* a-InGaZnO$_{4}$ at a low density of 5.53 g/cm³, O atom (neighbours Ga at 1.82 Å (which has 4 O), Zn at 1.98 Å (5 O), In at 2.14 Å (4 O); 2.4 Å from the defect) at an O vacancy (charge 0; the missing O was bonded to 1 In and 2 Ga; nearest metals Ga at 1.6 Å, In at 1.7 Å, Ga at 2.5 Å, Zn at 3.0 Å and Ga at 3.5 Å), 1 eV broadening, energy scale calibrated to ZnO's measured peak: LAK with a full core hole on r2SCAN geometries (remark: not checked against measurements; a learned potential made the glass) σ$_{peak}$ of the O K-edge absorption (single peak) 1.20 Mb